rhombohedral calcium manganese indium sulfide (CaMnIn4S8) (R3m, rhombohedral); DFT (r2SCAN); K_0 67 GPa